Calculated properties

crystal	space group	case	theory	remark	result
bare Pt(111)	-	reaction Ru(PhEt)(Et-chd) → C16H21Ru* + H* (by C-H scission; Ru(PhEt)(Et-chd) = (1-ethyl-1,4-cyclohexadiene)(ethylbenzene)ruthenium), 1.07 nm² cell	r2SCAN+rVV10	crowded by its periodic images; its electronic state is in doubt	C-H distance at the transition state (a bond that the reaction breaks) 1.57 Å; lower bound on the transition state's imaginary frequency 799 cm-1
OH- and H-passivated Si(100)-2×1 (one of each per dimer, OH lining one side of the row and H the other)	-	C atom (in C7H6O; bonded to H and 2 C; one of 5 alike) of reacted benzaldehyde (inserted into a surface Si-Si bond), areal coverage of 0.85 per square nanometer	HSE06 ΔSCF on r2SCAN+rVV10 geometries	its lab check passed, but had no case like this; other products may be lower	core-level C 1s binding energy (from the vacuum level of the adsorbate-free surface, calibrated to one measured line) 289.05 eV
hydroxylated α-Al2O3(0001) surface with 15.3 bridging OH groups per nm²	-	surface O atom (bonded to H and Al, and to Al of the adsorbate; donating an H bond to O; 0.2 Å above the adsorbate-free surface's top heavy atom) beside the adsorbed product of the step O-AlEt2* + H2O → O-AlEt(OH)* + C2H6 (earlier: AlEt3 monomer binds at O-H and loses Et as C2H6), areal coverage of 0.73 per square nanometer	r2SCAN+rVV10	the product may have lower forms	bond length O-H 0.99 Å; bond length O-Al 1.88 Å; bond length O-Al (to the adsorbate) 1.87 Å; hydrogen-bond length from H to its acceptor (donated to O) 1.79 Å
amorphous In-Zn oxide (In:Zn = 1:5)	-	O atom (bonded to 1 In and 3 Zn; 2.90 Å from the defect) at an O vacancy holding one H (charge -1; as H on metal; the missing O was bonded to 4 Zn; nearest metals Zn at 1.8 Å, Zn at 1.9 Å, Zn at 2.1 Å, Zn at 2.7 Å and Zn at 3.1 Å)	HSE06 on r2SCAN geometries	such values missed their lab check; a learned potential made the glass; it may ionize in a larger cell; metals trap two of the electrons, and in HSE06 such forms are almost never as stable as charge +1	quadrupole coupling C_Q of ¹⁷O 2.76 MHz
bare RuAl(110) surface	-	C atom (bonded to O and Cr; one of 2 alike) of intact adsorbed Cr(CO)6, areal coverage of 1.00 per square nanometer	PBEsol ΔSCF on r2SCAN+rVV10 geometries	its lab check passed, but had no case like this; at best metastable, as a reacted form is lower	core-level C 1s binding energy (from the Fermi level, calibrated to one measured line) 285.70 eV
wurtzite GaN	P6_3mc, No. 186	complex of interstitial fluorine and an arsenic-on-nitrogen substitution, charge -1, atom: F with 3 Ga at 1.87 to 2.00 Å and 4 N at 2.27 to 2.40 Å, part of the defect	r2SCAN ΔSCF	such values missed their lab check, which had only other elements	core-level F 1s binding-energy shift (relative to F on N's site at charge +2) -3.16 eV; initial-state part of the F 1s shift (relative to F on N's site at charge +2) -3.78 eV; final-state (screening) part of the F 1s shift (relative to F on N's site at charge +2) 0.62 eV
B segregated at the Σ9 (114)[1-10] symmetric tilt grain boundary in fcc Ir	-	Γ = 1/1.25 atoms/nm²	RPBE	the same calculation in r2SCAN missed its lab check	segregation energy from an interstitial site in bulk Ir (negative if bound) (most stable site) -1.56 eV
an isolated pair of neutral Sr and Hg atoms	-	lowest electronic state found, the interaction energy over the bare nuclei's repulsion	scalar-relativistic r2SCAN	not checked against measurements	screening function (0.35 Å apart) 0.0824; screening function (0.4 Å apart) 0.0650; screening function (0.45 Å apart) 0.0514; screening function (0.5 Å apart) 0.0406; screening function (0.6 Å apart) 0.0264; screening function (0.7 Å apart) 0.0181
an adlayer of MoCp on Si-terminated hexagonal MoSi2(10-11)	-	1.07 nm² cell	r2SCAN+rVV10//rev-vdW-DF2	not checked against measurements; the surface itself rearranges	mean formation energy per adsorbate (4.7 per nm², against Mo(s), CH4(g) and H2(g)) 5.75 eV
a-InGaZnO4 model prepared by cooling at 270 K/ps	-	O atom (bonded to 1 In and 2 Ga; 2.68 Å from the defect) at an O vacancy (charge 0; the missing O was bonded to 1 In, 2 Ga and 1 Zn; nearest metals Ga at 1.5 Å, Zn at 1.7 Å, Ga at 2.4 Å, In at 2.5 Å and In at 3.5 Å)	r²SCAN	not checked against measurements; a learned potential made the glass; with the core hole its sign may differ	initial-state O 1s binding-energy shift (relative to its element's mean in the defect-free film) 0.25 eV; initial-state O 1s binding-energy shift (relative to the same atom without the defect) 0.27 eV
SbF⁺ + H + 2e⁻ channel in electron ionization of gaseous SbHF	-	-	CCSD(T)//ωB97X-D3(BJ)	not checked against measurements	thermochemical threshold energy at 0 K 11.12 eV
gas-phase silylation Cu(hfac)(vtms) + SiH4 → Cu(SiH3)(vtms) + Hhfac	-	Hhfac: hexafluoroacetylacetone (enol), hfac: hexafluoroacetylacetonate, vtms: vinyltrimethylsilane, SiC5H12	PW6B95-D3(BJ)//ωB97X-D3(BJ)	not checked against measurements; the saddle lies below the separated products	activation enthalpy at 298 K (from separated reactants, singlet path) 134.3 kJ/mol